Relaxed structures from a DFT study of the reaction C2H5* → C2H5(g) (desorption of a radical) at a surface N adatom on otherwise H-covered InN(0001)-2×2 with N adatoms

They can include metastable forms and reference structures, such as a clean host or a free molecule. Learned potentials proposed many of the starting structures, and made any amorphous part.

A slab (B3C2F9H19In48N51), relaxed in r2SCAN+rVV10 with the first 45 atoms held:
132
Lattice="12.2549 0 0 -6.1275 10.6131 0 0 0 27.5" pbc="T T F"
F 3.507 1.156 6
F 9.5 2.459 6
F -0.753 3.46 6
F -2.62 4.693 6
F 3.373 5.997 6
F 5.375 6.998 6
F 3.507 8.231 6
F -2.754 9.535 6
F -0.753 10.536 6
B 4.085 0 6.457
B -2.042 3.538 6.457
B 4.085 7.075 6.457
H 10.213 0 6.987
H 1.021 1.769 6.987
H 7.149 1.769 6.987
H 4.085 3.538 6.987
H 1.021 5.307 6.987
H 7.149 5.307 6.987
H -2.043 7.075 6.987
H -5.106 8.844 6.987
H 1.021 8.844 6.987
N 4.085 0 7.997
N 10.213 0 7.997
N 1.021 1.769 7.997
N 7.149 1.769 7.997
N -2.042 3.538 7.997
N 4.085 3.538 7.997
N 1.021 5.307 7.997
N 7.149 5.307 7.997
N -2.043 7.075 7.997
N 4.085 7.075 7.997
N -5.106 8.844 7.997
N 1.021 8.844 7.997
In 2.042 0 8.685
In 8.17 0 8.685
In -1.021 1.769 8.685
In 5.106 1.769 8.685
In 2.042 3.538 8.685
In 8.17 3.538 8.685
In -1.021 5.307 8.685
In 5.106 5.307 8.685
In -4.085 7.075 8.685
In 2.042 7.075 8.685
In -1.021 8.844 8.685
In 5.106 8.844 8.685
N 8.178 0.013 10.836
N 5.109 1.777 10.835
N 11.222 1.759 10.847
N 8.168 3.523 10.847
N 2.051 3.551 10.837
N -1.017 5.314 10.834
N 5.095 5.298 10.846
N -4.079 7.088 10.836
N 2.042 7.061 10.847
N -1.033 8.836 10.847
N 5.11 8.852 10.835
N -4.086 10.598 10.847
In 4.093 0.014 11.548
In 1.021 1.768 11.505
In -2.035 3.55 11.545
In 7.147 5.305 11.507
In 4.095 7.088 11.549
In 1.021 8.843 11.505
In 7.13 1.768 11.572
In 4.095 3.524 11.575
In 1.004 5.307 11.572
In -2.034 7.061 11.571
In 7.13 8.845 11.573
In 4.094 10.598 11.575
N 1.023 1.772 13.63
N 7.148 5.309 13.632
N 1.023 8.847 13.63
N 4.105 0.035 13.72
N 7.11 1.766 13.734
N 4.107 3.509 13.737
N -2.022 3.571 13.716
N 0.984 5.307 13.734
N -2.024 7.045 13.733
N 4.109 7.108 13.72
N 7.11 8.846 13.735
N 4.103 10.581 13.737
In 8.163 3.555 14.348
In 2.035 0.021 14.355
In -0.999 1.773 14.355
In 2.034 3.52 14.359
In 5.129 5.311 14.368
In 2.037 7.095 14.35
In 8.159 7.059 14.358
In -1 8.849 14.354
In 2.031 10.594 14.364
In 5.104 1.768 14.569
In -1.024 5.305 14.563
In 5.104 8.842 14.571
N 2.016 0.052 16.473
N -0.963 1.772 16.473
N 2.018 3.493 16.472
N 8.144 3.583 16.463
N 5.163 5.309 16.49
N 8.141 7.033 16.471
N 2.02 7.123 16.465
N -0.964 8.847 16.472
N 2.014 10.564 16.48
N 5.105 1.771 16.902
N -1.027 5.309 16.893
N 5.105 8.846 16.903
In 10.131 0.146 17.3
In 1.024 1.774 17.299
In 7.312 1.772 17.298
In 10.128 3.397 17.297
In 3.998 3.685 17.314
In 1.18 5.31 17.285
In 7.16 5.306 17.297
In 3.998 6.932 17.316
In -2.127 7.221 17.296
In -4.942 8.848 17.298
In 1.023 8.84 17.298
In -2.124 10.473 17.301
N 9.191 1.774 18.549
N -3.063 8.847 18.549
N 3.028 5.31 18.599
H 1.042 1.797 19.059
H 7.256 5.302 19.051
H 1.03 8.816 19.058
H 9.191 1.777 19.568
H -3.062 8.845 19.568
C 2.995 5.314 20.06
H 2.438 4.441 20.428
H 4.94 4.418 20.367
H 2.45 6.198 20.422
H 4.957 6.177 20.35
C 4.381 5.306 20.678
H 4.337 5.317 21.77

A slab (B3C2F9H19In48N51), relaxed in r2SCAN+rVV10 with the first 45 atoms held:
132
Lattice="12.2549 0 0 -6.1275 10.6131 0 0 0 27.5" pbc="T T F"
F 3.507 1.156 6
F 9.5 2.459 6
F -0.753 3.46 6
F -2.62 4.693 6
F 3.373 5.997 6
F 5.375 6.998 6
F 3.507 8.231 6
F -2.754 9.535 6
F -0.753 10.536 6
B 4.085 0 6.457
B -2.042 3.538 6.457
B 4.085 7.075 6.457
H 10.213 0 6.987
H 1.021 1.769 6.987
H 7.149 1.769 6.987
H 4.085 3.538 6.987
H 1.021 5.307 6.987
H 7.149 5.307 6.987
H -2.043 7.075 6.987
H -5.106 8.844 6.987
H 1.021 8.844 6.987
N 4.085 0 7.997
N 10.213 0 7.997
N 1.021 1.769 7.997
N 7.149 1.769 7.997
N -2.042 3.538 7.997
N 4.085 3.538 7.997
N 1.021 5.307 7.997
N 7.149 5.307 7.997
N -2.043 7.075 7.997
N 4.085 7.075 7.997
N -5.106 8.844 7.997
N 1.021 8.844 7.997
In 2.042 0 8.685
In 8.17 0 8.685
In -1.021 1.769 8.685
In 5.106 1.769 8.685
In 2.042 3.538 8.685
In 8.17 3.538 8.685
In -1.021 5.307 8.685
In 5.106 5.307 8.685
In -4.085 7.075 8.685
In 2.042 7.075 8.685
In -1.021 8.844 8.685
In 5.106 8.844 8.685
N 8.178 0.013 10.836
N 5.109 1.777 10.834
N 11.222 1.759 10.846
N 8.167 3.523 10.847
N 2.051 3.551 10.836
N -1.017 5.314 10.834
N 5.094 5.298 10.846
N -4.079 7.088 10.836
N 2.042 7.061 10.847
N -1.033 8.836 10.847
N 5.109 8.852 10.835
N -4.086 10.598 10.846
In 4.093 0.014 11.548
In 1.021 1.768 11.505
In -2.035 3.551 11.545
In 7.147 5.306 11.507
In 4.094 7.088 11.548
In 1.021 8.843 11.505
In 7.13 1.768 11.573
In 4.095 3.524 11.575
In 1.004 5.307 11.572
In -2.034 7.061 11.572
In 7.13 8.845 11.573
In 4.094 10.598 11.575
N 1.023 1.772 13.63
N 7.147 5.309 13.633
N 1.023 8.847 13.63
N 4.105 0.036 13.72
N 7.11 1.766 13.735
N 4.106 3.508 13.737
N -2.022 3.571 13.716
N 0.984 5.307 13.734
N -2.025 7.045 13.733
N 4.108 7.108 13.72
N 7.11 8.846 13.735
N 4.102 10.581 13.737
In 8.162 3.556 14.349
In 2.035 0.021 14.355
In -1 1.773 14.355
In 2.034 3.52 14.359
In 5.127 5.311 14.367
In 2.037 7.096 14.351
In 8.159 7.059 14.359
In -1 8.849 14.354
In 2.031 10.595 14.364
In 5.104 1.768 14.571
In -1.024 5.305 14.563
In 5.104 8.842 14.571
N 2.016 0.052 16.473
N -0.964 1.772 16.473
N 2.018 3.492 16.472
N 8.144 3.583 16.463
N 5.161 5.31 16.489
N 8.141 7.032 16.472
N 2.02 7.124 16.466
N -0.964 8.848 16.472
N 2.014 10.564 16.48
N 5.106 1.772 16.904
N -1.027 5.309 16.893
N 5.105 8.847 16.903
In 10.131 0.146 17.3
In 1.023 1.773 17.299
In 7.314 1.772 17.299
In 10.129 3.398 17.297
In 3.998 3.686 17.315
In 1.18 5.31 17.284
In 7.158 5.306 17.297
In 3.998 6.933 17.316
In -2.126 7.222 17.296
In -4.942 8.848 17.298
In 1.022 8.84 17.299
In -2.124 10.473 17.301
N 9.192 1.775 18.549
N -3.063 8.848 18.549
N 3.027 5.31 18.599
H 1.037 1.791 19.06
H 7.241 5.293 19.051
H 1.03 8.817 19.06
H 9.193 1.777 19.568
H -3.062 8.846 19.568
C 2.986 5.3 20.06
H 2.414 4.431 20.415
H 4.913 4.367 20.367
H 4.962 6.127 20.373
H 2.453 6.188 20.429
C 4.369 5.262 20.686
H 4.316 5.259 21.778
